Calculated properties

[HSE06 on r2SCAN+rVV10 geometries] free-standing (001) slab of polar orthorhombic (Pca21) HfO2 with 6 cation layers, polar axis c, with 1 HF taken up on each face per 26 Å² cell, faces named by its polarization as cut (remark: not checked against measurements; the film left that phase as it relaxed, and what it became depends on the search; sensitive to the arrangement of H; the k-mesh can miss a band edge): ionisation energy (polarization's positive face) = 8.11 eV, ionisation energy (polarization's negative face) = 7.00 eV, electron affinity (polarization's positive face) = 2.68 eV, electron affinity (polarization's negative face) = 1.57 eV, computed band gap (counting any surface states) = 5.43 eV
[HSE06 on r2SCAN+rVV10 geometries] vacuum-separated ZrO2 (001) slab containing 6 cation layers and constructed from the monoclinic structure (space group P21/c), with 1 HF taken up on each face per 27 Å² cell (remark: not checked against measurements; sensitive to the arrangement of H; the k-mesh can miss a band edge): ionisation energy (mean of both faces) = 8.61 eV, electron affinity (mean of both faces) = 3.24 eV, computed band gap (counting any surface states) = 5.37 eV
[HSE06 on r2SCAN+rVV10 geometries] a free-standing (010) film of 6 cation layers cut from monoclinic (P21/c) Hf0.5Zr0.5O2, Hf and Zr in alternate planes, with 4 H2O taken up on each face per 27 Å² cell (remark: this method missed its lab check; some molecules are loosely bound and turn easily; sensitive to the arrangement of H; the k-mesh can miss a band edge): ionisation energy (from the bulk band edge, face with the higher vacuum level) = 7.59 eV, ionisation energy (from the bulk band edge, face with the lower vacuum level) = 6.37 eV
[one-shot HSE06 on r2SCAN+rVV10 orbitals and geometries] isolated TiO2(112) slab of 6 cation layers cleaved from bulk anatase (I41/amd), with 1 H2O taken up on each face per 29 Å² cell (remark: not checked against measurements; sensitive to the arrangement of H; the k-mesh can miss a band edge): ionisation energy (mean of both faces) = 8.02 eV